First-principles data

Compound	System	Theory	Remark	Result
rearranged form of amorphous Al2O3 with F	one impact of a neutral 50 eV Ar atom, incident along the normal, aimed at a point 0.1 Å from the highest Al atom, on a line that passes 0.84 Å from F 1.3 Å above the top and 0.10 Å from Al at the top, slab at 0 K	r²SCAN molecular dynamics	one trajectory, not a mean; a learned potential made the glass	total kinetic energy of the atoms remaining at the end of the 537 fs trajectory 7.82 eV; final ΔE_pot (t = 537 fs) 9.59 eV; final energy loss to the surrounding solid through damping after 537 fs 31.85 eV
HfO2(-111) (monoclinic, clean surface)	one impact of a neutral 50 eV Ar atom, incident at 30° from the normal, on a line that passes 1.97 Å from O 1.0 Å below the top and 0.48 Å from Hf 1.5 Å below the top, slab at 0 K	r²SCAN molecular dynamics	one trajectory, not a mean	total kinetic energy of the atoms remaining at the end of the 390 fs trajectory 6.57 eV; final ΔE_pot (t = 390 fs) 9.16 eV; final energy loss to the surrounding solid through damping after 390 fs 7.68 eV